| crystal | symmetry | case | theory | formation energy [eV] |
|---|---|---|---|---|
| In7P5As2 | Cm | neutral As-on-In antisite (site 4 of 4), 28-atom cell, from the pure elements | DFT-PBEsol | 1.81 |